Calculated properties

Q: What does SevenNet-0+D3(BJ) (machine-learned potential) give for CsNa2TaTeSe3 [Cm] (remark: doubtful: it relaxed to a cell whose proportions differ from the given one's by over 8%)?
A: The energy of formation is -0.93 eV per atom.

Q: What does r²SCAN give for NiPd7Al8 [Cm]?
A: The energy of formation is -0.68 eV per atom.

Q: What does HSE give for chalcopyrite CuInTe2 (-1.5% axial strain in the [001] direction)?
A: The mean transverse strain is 0.555 %.

Q: What does DFT-LDA give for Mg4ZnHgAs4 [P3m1] (under uniaxial strain of -4.5% in the [0001] direction, other dimensions fixed) (remark: doubtful: the gap is so narrow that the bands may be crossed or inverted)?
A: The calculated smallest direct gap is 0.513 eV.